Compound & Symmetry & Method & Heat of formation [eV/atom] \\
\hline
orthorhombic In2La3NiRh2Sn & Amm2, orthorhombic & r2SCAN & -0.8 \\